DFT results

With PBE+D3(BJ), we obtain for As_{Te} (next to 3 Cd and 1 Hg) in Cd2HgSeTe2 (space group P3m1) (doped with 25% arsenic) a calculated HOMO-LUMO gap of 0.000 eV.
With GFN1-xTB (tight binding), we obtain for B substituting for Si (site 3 of 5) in SnSi5Ge6 (space group P3m1) (1 in 15) a calculated HOMO-LUMO gap of 0.000 eV.
Calculations on P_{O} (site 3 of 4) in zinc metasilicate (space group Imm2) (site fraction 1/30) with GGA-PBEsol yield a calculated HOMO-LUMO gap of 0.430 eV.
Calculations on neutral V_{Mo} (site 2 of 2) in WMo3S8 (space group Imm2) (24-atom host supercell) with PBE+D3(BJ) (remark: doubtful: the moment doesn't fit the electron count, so bands are partly filled on this k-mesh) yield a calculated HOMO-LUMO gap of 0.000 eV.